When gaseous AuI2 (name: gold diiodide) is calculated with ωB97M-V//ωB97X-D3(BJ) (remark: not checked against measurements; includes a large, rough spin-orbit shift; probably a little low, as the bonds to iodine come out too short), the vertical electron affinity EA_v is 4.14 eV and the vertical detachment energy of the anion is 4.29 eV. We ran r²SCAN-D4//ωB97X-D3(BJ) on gaseous Ni(PF3)3 (name: tris(trifluorophosphine)nickel) (remark: not checked against measurements) and found that its vertical electron affinity EA_v is 1.42 eV, its EA (adiabatic) is 1.94 eV and its vertical detachment energy of the anion is 2.28 eV. When gaseous Cr(CO)3 (name: tricarbonylchromium) is calculated with B2GP-PLYP-D3(BJ)//ωB97X-D3(BJ) (remark: not checked against measurements; a ground state's spin is unsure), the vertical electron affinity EA_v is 1.02 eV, the EA (adiabatic) is 1.26 eV and the vertical detachment energy of the anion is 1.28 eV. When gaseous HfH (name: hafnium monohydride) is calculated with B2GP-PLYP-D3(BJ)//ωB97X-D3(BJ) (remark: not checked against measurements), the vertical electron affinity EA_v is 0.24 eV and the EA (adiabatic) is 0.23 eV. We ran CCSD(T)//ωB97X-D3(BJ) on gaseous RuOF4 (name: tetrafluorooxoruthenium) (remark: not checked against measurements) and found that its vertical electron affinity EA_v is 3.30 eV. When gaseous GeOI2 (name: diiodooxogermanium) is calculated with ωB97M-V//ωB97X-D3(BJ) (remark: not checked against measurements; probably a little low, as the bonds to iodine come out too short), the vertical electron affinity EA_v is 1.53 eV and the vertical detachment energy of the anion is 3.59 eV. We ran B2GP-PLYP-D3(BJ)//ωB97X-D3(BJ) on gaseous ScI (name: scandium monoiodide) (remark: not checked against measurements; a ground state's spin is unsure; probably a little low, as the bonds to iodine come out too short) and found that its vertical electron affinity EA_v is 1.17 eV. We ran ωB97M-V//ωB97X-D3(BJ) on gaseous Zr(NMe2) (name: (dimethylamido)zirconium) (remark: not checked against measurements; a ground state's spin is unsure; an electronic state is unsure) and found that its vertical electron affinity EA_v is 0.28 eV. When gaseous WCl5(NCO) (name: pentachloro(isocyanato)tungsten) is calculated with ωB97M-V//ωB97X-D3(BJ) (remark: not checked against measurements; far from the other functionals), the vertical electron affinity EA_v is 4.17 eV, the EA (adiabatic) is 4.40 eV and the vertical detachment energy of the anion is 4.58 eV. When gaseous V(SH) (name: (sulfanyl)vanadium) is calculated with PBE0-D3(BJ)//ωB97X-D3(BJ) (remark: not checked against measurements; not a one-electron transition, so may not be a spectrum's first strong band), the vertical electron affinity EA_v is 0.72 eV and the vertical detachment energy of the anion is 0.84 eV. We ran ωB97M-V//ωB97X-D3(BJ) on gaseous Ni(C2H4)(CO)2 (name: dicarbonyl(ethylene)nickel) (remark: not checked against measurements) and found that its vertical electron affinity EA_v is 0.00 eV, its EA (adiabatic) is 0.16 eV and its vertical detachment energy of the anion is 0.33 eV. When gaseous SnMe2I (name: iododimethyltin) is calculated with B2GP-PLYP-D3(BJ)//ωB97X-D3(BJ) (remark: not checked against measurements; probably a little low, as the bonds to iodine come out too short), the vertical electron affinity EA_v is 1.67 eV and the vertical detachment energy of the anion is 2.81 eV.